Simulation summary

r2SCAN meta-GGA predicts that ZnIn₃SnP₅ in C222 has an average volume per atom of 24.5 Å^3/atom. r²SCAN+U predicts that Na3V5O12 in Ia-3d has a magnetization M of 0.20 μB per atom. HSE06 hybrid DFT predicts that ZrNH in Pnma has a HSE06 hole complexity factor of 1.5, a HSE06 hole effective mass along the lightest direction of 0.14 m0, a HSE06 hole effective mass along the heaviest direction of 0.91 m0, a minimum vertical separation between the two highest valence bands near the VBM (HSE06) of 0.61 eV, an assured HSE06 complexity factor for holes of 1.5 and an assured HSE06 hole DOS effective mass of 0.41 m0. r²SCAN+rVV10 gives Rb₈Ge₄Sb₄O₃S₁₃I₄ in P1 a G-modulus of 6 GPa and an E-modulus of 15 GPa. Boltzmann equation in r²SCAN, with Ge's mass set to 50.4 gives BeGeN₂ in P4̄m2 (temperature: 300, mass of: Ge, mass: 50.4) a share of κ_lat due to interband phonon tunnelling at 300 K (r2SCAN, Boltzmann equation, mass substitution on one element) of 0.00 %, a relative weight of four-phonon processes in the scattering of heat-conducting phonons at 300 K after changing the mass of one atomic species (r2SCAN Boltzmann transport) of 2.0 %, a phonon MFP at 50% κL accumulation at 300 K from the r2SCAN BTE with the atomic mass of one element modified of 150.6 nm, a r2SCAN phonon thermal conductivity in the a direction at 300 K from Boltzmann transport theory with one element's mass artificially altered of 167.18 W/(m·K), a b-axis lattice thermal conductivity at 300 K (BTE, r2SCAN) with the atomic mass of one element changed of 167.18 W/(m·K) and a r²SCAN Boltzmann transport lattice thermal conductivity κ_lat along c at 300 K with an artificial mass for one element of 87.42 W/(m·K). r²SCAN+U gives MgNiMnF₆ in Pmn2₁ (temperature: 300) a Γ_4ph/Γ_total of heat-carrying phonons at 300 K (r2SCAN+U, BTE) of 10.6 % and a mean free path at which the normalized cumulative κph reaches 0.5 at 300 K in r²SCAN+U BTE calculations of 19.1 nm. r2SCAN meta-GGA gives MgZnAl₂Sb₂Te₂ in Pmn2₁ a computed Eg (direct) of 1.79 eV. r2SCAN meta-GGA gives double perovskite La₂MgGeO₆ a computed band gap of 4.88 eV.